DFT results

When monoclinic ordered In0.2Al0.8P0.4As0.6 (010) (Cm, monoclinic) (film 8.0 angstroms in thickness) is calculated with HSE06, the ionization energy is 5.94 eV.
When the (100) surface of CuIrS2 (C2/m) (11.7 Å film) is calculated with r2SCAN, the ionization energy is 3.96 eV.
When orthorhombic antiperovskite Ba3SiO (001) (film 7.4 angstroms in thickness) is calculated with HISS, the ionization energy is 1.81 eV.
We ran r2SCAN on monoclinic ordered Al0.8Ga0.2P0.6As0.4 (010) (Cm, monoclinic) (film 3.9 angstroms in thickness) and found that its ionization energy is 6.07 eV.